DFT results

Formula & Symmetry & Method & Remark & Result \\
\hline
SrCa4Mg & P4/mmm & HSE06 & - & lowest ω_opt(Γ) (< 0 if imaginary) 59.48 1/cm \\
TlPS2Se2 & C2 & B1WC & - & calculated energy gap 1.83 eV \\
NiInBi & P63mc & PET-OMat-S (machine-learned potential) & - & isotropic shear modulus μ (Hill approximation) 24.52 GPa; Hill-averaged Young's modulus 64.95 GPa; C11 92.88 GPa; C12 51.12 GPa; C13 44.83 GPa; C33 87.78 GPa \\
Ba4ZnIn & P4/mmm & HSE06 & doubtful & DOS within ~0.2 eV of EF 0.557 states/eV per atom \\